DFT results

Crystal, Symmetry, Method, Average In-site bond length (3 nearest neighbors) [Å]
Al2In4Y3, "C2/m, no. 12", r²SCAN, 2.778